| Compound | Symmetry | System | Theory | Remark | Longest Lu–neighbour distance in the first coordination sphere [angstrom] |
|---|---|---|---|---|---|
| LuYO3 | P3m1 | -0.5% uniaxial strain along [11-20] | PBEsol | doubtful | 2.216 |